DFT results

| crystal | system | functional | remark | result |
|---|---|---|---|---|
| baddeleyite-type hafnia | C at the O position (CO), on the O site with 4 Hf neighbours at a mean 2.20 Å, net spin 1 μB at charge -1 and 0 μB at charge -2 | HSE06 | one charge is never the lowest (negative U); the host also self-traps holes; such barriers missed their lab check, and real ones can be far lower | Marcus hole-capture barrier, q = -2 1.04 eV |
| silicon | interstitial Nb atom ($\mathrm{Nb_{i}}$), net spin 2 μB at charge +1 and 1 μB at charge 0 | DD-r2SCAN | such barriers missed their lab check, and real ones can be far lower | Marcus barrier height for electron trapping at the defect with charge +1 0.86 eV; Marcus hole-capture barrier, q = 0 0.74 eV |